Computed values

Compound	Space group	System	Functional	Remark	Result
CdBiSb	P3m1	-	hybrid DFT (HSE06)	-	calculated E$_g$ 0.00 eV
FeCr2Se4	C2/m	(010) surface, 3.6 Å film	MACE-MPA-0 (machine-learned potential)	doubtful	surface energy per unit area 0.33 J m⁻²
Cu9ZnGa2	P4/mmm	neutral Zn-on-Cu antisite (site 3 of 4), 48-atom cell	GAM	-	electronic density of states near the Fermi level (within about 0.4 eV) 0.266 states/eV per atom
Zr$_3$AgZn$_2$	P4/mmm	vanadium incorporated on the zirconium sublattice (13-fold site), 1 out of 12	PBEsol+DMFT	-	largest paramagnetic-state d-shell local moment at long times 1.983 Bohr magnetons; maximum equal-time d-shell moment 2.686 Bohr magnetons
MgAgZn2	I-4m2	-	DFT (PBEsol)	-	electronic density of states near the Fermi level (within about 0.4 eV) 0.269 states/eV per atom
WIr(110) surface	P4/mmm	11.7 Å thick film	DFT (r2SCAN)	-	mean nearest-neighbour (NN) spacing 2.683 angstrom; separation of the film's two opposite outermost atomic planes 9.565 angstrom; minimum nearest-neighbour distance 2.646 angstrom
Hf$_8$Ga$_2$C$_3$N$_3$	P$\bar{3}$m1	neutral nitrogen vacancy (VN) (site 2 of 2), 48-site supercell	BLYP	-	electronic density of states near the Fermi level (within about 0.4 eV) 0.310 states/eV per atom
SrRu$_2$GeP	I4mm	-	BEEF-vdW	-	bulk modulus B 76 GPa